Calculated properties

## monoclinic In3Ga2P3Sb2 (No. 8)
r2SCAN results
enthalpy of formation: -0.30 eV per atom

## trigonal TiP2O6F2 (No. 147)
r2SCAN+D3(BJ) results
enthalpy of formation: -2.81 eV per atom

## orthorhombic BaSrGa4Te8 (No. 21)
vdW-DF3-opt2 results
enthalpy of formation: -0.75 eV per atom

## trigonal LaAlPb2 (No. 164)
SevenNet-0 (machine-learned potential) results
enthalpy of formation: -0.27 eV per atom